Computed values

Calculations on intermetallic NiAgAl [No. 63] with DFT-PBEsol yield a compression modulus of 132 GPa.

With DFT-PBEsol, we obtain for In2Ga4AlP7 (indium gallium aluminum phosphide) [No. 44] a compression modulus of 79 GPa.

Calculations on Be4AgLiNa2Sb4 [No. 12] with DFT-r2SCAN (remark: doubtful: this method may have relaxed the cell to another structure than the given one) yield a compression modulus of 40 GPa.

Calculations on ZrTaAlC (zirconium tantalum aluminum carbide) [No. 164] with DFT-PBEsol yield a compression modulus of 161 GPa.

With DFT-PBEsol, we obtain for BaPdP [P-6m2] a compression modulus of 77 GPa.

With PET-OMAD-S (machine-learned potential), we obtain for MgBePb2P4 (magnesium beryllium lead phosphide) [No. 82] a compression modulus of 59 GPa.

With GFN1-xTB (tight binding), we obtain for ordered Ga0.2Al0.8As [No. 119] a compression modulus of 65 GPa.

With DFT-PBEsol, we obtain for TaRuGe (tantalum ruthenium germanide) [No. 187] a compression modulus of 239 GPa.